| Crystal | Case | Theory | Remark | Thermochemical reaction threshold ΔE(0 K) [eV] |
|---|---|---|---|---|
| gas-phase dissociative electron attachment e⁻ + ZrCl3(OMe) → ZrCl2(OMe)⁻ + Cl | - | CCSD(T)//ωB97X-D3(BJ) | not checked against measurements | 3.97 |
| dissociative electron attachment to gas-phase GeH(NH2)3 yielding H⁻ and Ge(NH2)3 | - | r2SCAN-D4//ωB97X-D3(BJ) | not checked against measurements | 2.56 |
| dissociative electron attachment to gas-phase InCl3(PH3) yielding Cl⁻ and InCl2(PH3) | - | B2GP-PLYP-D3(BJ)//ωB97X-D3(BJ) | not checked against measurements | 0.38 |
| gas-phase dissociative ionization e⁻ + AlMe3(CO) → AlMe2(CO) + CH3⁺ + 2 e⁻ | - | CCSD(T)//ωB97X-D3(BJ) | not checked against measurements | 12.96 |
| the gas-phase dissociative ionization e⁻ + AlMe(OMe) → Al(OMe) + CH3⁺ + 2 e⁻ | - | r2SCAN-D4//ωB97X-D3(BJ) | not checked against measurements | 11.63 |
| gas-phase dissociative electron attachment e⁻ + BCl(NMe2) → BCl + NMe2⁻ | - | PBE0-D3(BJ)//ωB97X-D3(BJ) | not checked against measurements | 3.49 |
| H⁻ formation from gaseous TeH(SH) by electron-induced ion-pair dissociation, leaving Te(SH)⁺ | - | r2SCAN-D4//ωB97X-D3(BJ) | not checked against measurements; a ground state's spin is unsure | 10.27 |
| gas-phase Hf(NCO)2⁺ production via e⁻ + Hf(NCO)3 → Hf(NCO)2⁺ + NCO + 2e⁻ | - | r2SCAN-D4//ωB97X-D3(BJ) | not checked against measurements | 12.35 |
| the gas-phase ion-pair formation e⁻ + ZnMe(nBu) → Zn(nBu)⁺ + CH3⁻ + e⁻ | - | B2GP-PLYP-D3(BJ)//ωB97X-D3(BJ) | not checked against measurements | 9.82 |
| the gas-phase dissociative electron attachment e⁻ + GaH3(thf) → GaH2(thf)⁻ (as loosely held pieces) + H | thf: tetrahydrofuran | PBE0-D3(BJ)//ωB97X-D3(BJ) | not checked against measurements | 2.53 |
| gas-phase electron-impact dissociative ionization InCl2(PH3) + e⁻ → Cl⁺ + InCl(PH3) + 2e⁻ | - | CCSD(T)//ωB97X-D3(BJ) | not checked against measurements | 14.93 |
| gas-phase electron-impact dissociative ionization YH2(OH) + e⁻ → H⁺ + YH(OH) + 2e⁻ | - | CCSD(T)//ωB97X-D3(BJ) | not checked against measurements | 16.63 |
| CH2Cl⁻ formation by electron attachment to gas-phase CH2FCl with loss of a neutral fluorine atom | - | B2GP-PLYP-D3(BJ)//ωB97X-D3(BJ) | not checked against measurements | 4.03 |
| the gas-phase dissociative electron attachment e⁻ + HfH2Cl → HfH2⁻ + Cl | - | PBE0-D3(BJ)//ωB97X-D3(BJ) | not checked against measurements | 4.86 |
| EI fragmentation Te(SiH3)Cl + e⁻ → [SiH3]⁺ + TeCl + 2e⁻ (gas phase) | - | B2GP-PLYP-D3(BJ)//ωB97X-D3(BJ) | not checked against measurements | 10.54 |
| the gas-phase dissociative ionization e⁻ + AlClBr → AlBr⁺ + Cl + 2 e⁻ | - | PBE0-D3(BJ)//ωB97X-D3(BJ) | not checked against measurements | 12.08 |